Computed values

(Ge2O)≡P in place of (Ge2O)≡Ge• near the GeO2/Ge(001) interface (0.8 Å into the Ge from interface 1) was studied in r²SCAN (remark: one site in one model; not checked against measurements), where its passivation reaction energy (negative if exothermic) exchanging atoms with black P and Ge (Fermi level at mid-gap of Ge) equals -0.54 eV.